First-principles data

DFT (r2SCAN) run on amorphous phase of In-Ga-Zn-O with 5:1:6 cation stoichiometry, O atom (bonded to 3 In and 1 Zn; 2.74 Å from the defect) at interstitial H (charge -1; as H on metal; nearest metals In at 1.9 Å, Zn at 1.9 Å, Zn at 2.4 Å, In at 2.5 Å and Ga at 3.2 Å) (remark: such values missed their lab check; a learned potential made the glass; usually not the lowest form at this charge) finished: quadrupole coupling C_Q of ¹⁷O = 2.55 MHz, field-gradient asymmetry η = 0.47